Simulation summary

With DFT (LDA), we obtain for a (010)-oriented orthorhombic ordered AlP₀.₂As₀.₂Sb₀.₆ surface (space group Imm2) (4.2 Å film) an ionisation energy of 5.11 eV. With BEEF-vdW, we obtain for a (100)-oriented orthorhombic ordered Mg₀.₂Zn₀.₈S₀.₈Se₀.₂ surface (space group Imm2) (7.7 Å film) an ionisation energy of 6.20 eV. Calculations on the (010) surface of BaLaCuS3 (space group P21/m) (6.1 Å film) with AM05 yield an ionisation energy of 3.60 eV. Calculations on a (112̄0)-oriented rhombohedral CsLaTe₂ surface (space group R3m) (7.0 Å film) with SG4 yield an ionisation energy of 3.83 eV. Calculations on a (101̄1)-oriented A-type Y₂O₃ surface (5.5 Å film) with DFT-PBEsol yield an ionisation energy of 2.87 eV. Calculations on a (001)-oriented tetragonal YAgS₂ surface (space group P4̄2₁m) (8.2 Å film) with DFT-PBEsol yield an ionisation energy of 5.62 eV. With DFT (r2SCAN), we obtain for a (100)-oriented tetragonal SrB₂C₂ surface (space group P4/mbm) (10.8 Å film) an ionisation energy of 4.14 eV. Calculations on a (100)-oriented orthorhombic RaBiO₂I surface (space group Cmcm) (12.3 Å film) with HISS yield an ionisation energy of 6.18 eV. Calculations on the (100) surface of AgTeI (space group C2/m) (10.9 Å film) with DFT (r2SCAN) yield an ionisation energy of 5.49 eV. Calculations on a (112̄0)-oriented trigonal Rb₂LiRhH₆ surface (space group P3̄m1) (5.9 Å film) with hybrid DFT (HSE06) yield an ionisation energy of 4.93 eV. Calculations on a (112̄0)-oriented rhombohedral PbSnTe₂ surface (space group R3̄m) (9.0 Å film) with DFT (r2SCAN) yield an ionisation energy of 4.67 eV. With r2SCAN+D3(BJ), we obtain for a sheet of CuC4N2H4Cl2 (space group C2/m) (1 layer) an ionisation energy of 5.87 eV.